Computed values

When IrPt2PdSi4 [Pm] (-1.6% uniaxial strain along [001]) is calculated with PBEsol, the longest Ir bond length in the first coordination shell is 2.896 Å and the mean transverse normal strain is 0.558 %.